Simulation summary

Zr2Co2Sn (Cmmm); LDA; electronic density of states near the Fermi level (within about 0.2 eV) 0.878 states/eV per atom
TiRuO4 (P21/c), (001) slab, thickness t = 9.7 Å; MACE-MPA-0 (machine-learned potential); specific surface energy 1.1 J m⁻²
Au8Ag3 (C2/m); PBEsol; elastic Debye temperature θD 174.8 K
Pd2Ge3 (Pnma), (001) slab, thickness t = 9.5 Å; HSE06; calculated band gap 0.0 eV
RbScGeBr6 (P312), (11-20) surface, 3.5 Å film; HSE06; E_vac − E_CBM 3.1 eV
Cd2Zn3S5 (Cm), (010) surface, 7.8 Å film; HSE06; calculated smallest valence-to-conduction band gap at the same k-point 3.123 eV
SrRhGeSi2 (I4mm), point defect V_{Ge}^{×}, cell size N_atoms = 25; MGGAC; electronic density of states near the Fermi level (within about 0.4 eV) 0.377 states/eV per atom
TiMo5IrAg (Pmm2); PBEsol; electronic density of states near the Fermi level (within about 0.4 eV) 0.992 states/eV per atom
In3Ga4P4As3 (R3m), point defect Sb_{P} (next to 4 In), sublattice concentration 1/12; HISS; calculated maximum gap around the Fermi energy 1.069 eV; calculated energy of the lowest unoccupied state relative to the highest occupied state 1.069 eV
SrIrRh2Ga4 (R-3m), point defect Na_{Sr}, sublattice concentration 1/4; HSE06; electronic density of states near the Fermi level (within about 0.4 eV) 0.259 states/eV per atom
Co2NiCu2 (R-3m); PBEsol; V/N 11 Å^3/atom
Zr2SeTe3 (P-3m1); r2SCAN+D3(BJ); electronic density of states near the Fermi level (within about 0.4 eV) 0.217 states/eV per atom
NiHfAs2, (001) film, about 13 Å thick (on the ordered crystal's own axes), with Sb for the outermost As; PBEsol+DMFT; largest screened d-shell local moment in the paramagnetic phase 0.040 μ_B; largest instantaneous d-shell magnetic moment 0.998 μ_B; m*/m_band 1.101
monoclinic TbHO2, (010) slab, thickness t = 7.3 Å; PET-OMat-S (machine-learned potential); specific surface energy 0.9 J m⁻²
V7W6 (R-3m), (10-11) slab, thickness t = 12.6 Å; HSE06 (remark: doubtful: it includes the strain energy of another functional's geometry); specific surface energy 3.3 J m⁻²
half-Heusler TiIrAs; MACE-MPA-0 (machine-learned potential) (remark: without LO-TO splitting); maximum zone-center phonon frequency (no LO-TO splitting) 227 cm-1